substitutional N on the O site in amorphous Ga-Zn-O (Ga:Zn = 1:2), O site originally coordinated by two Ga at 1.86 and 1.88 Å and one Zn at 1.96 Å by r2SCAN (remark: a learned potential made the glass; not checked against measurements, and a related check on crystals missed; a single hole may be bound too weakly; one site in one model) => effective correlation energy U_eff 0.63 eV
reaction HfH(cyclo[CCHCHCHCH])Cp(NH)Cl* → HfH(cyclo[CCHCHCHCH])(NH)Cl* + (Cp)* on Hf/N-terminated HfN(100) by optB88-vdW//rev-vdW-DF2 (remark: the same calculation in rev-vdW-DF2 missed its lab check) => activation barrier relative to the adsorbed reactant 1.50 eV
aqueous-phase oxidation of the Ge-Ge bond of GeH(OH)$_2$-GeH$_3$ (Ge cluster model) by H$_2$O$_2$ + HF, 3 more explicit waters, c(etchant) = 1 mol/L, etchant preassembled, oxidation in multiple steps by LC-ωPBE-D3(BJ)/SMD//B3LYP-D4 (remark: this method missed its lab check; the change with temperature is unreliable; ωB97M-V's barriers for Ge and SiGe are far above those from measured etch rates) => per-bond log10 TST rate (rate in s⁻¹) for 1 M preassociated etchant at T = 80 °C -10.2
non-crystalline In–Ga–Zn oxide with [In]:[Ga]:[Zn] = 4:1:1, In atom (bonded to 5 O; 3.36 Å from the defect) at an O vacancy holding two H (charge 0; as two H on metals; the missing O was bonded to 4 In; nearest metals In at 2.1 Å, In at 2.2 Å, In at 2.3 Å, In at 2.4 Å and Ga at 3.2 Å) by r2SCAN (remark: such values missed their lab check, which had only other elements; a learned potential made the glass) => nuclear quadrupole interaction constant C_Q(¹¹⁵In) 289 MHz, η$_Q$ 0.42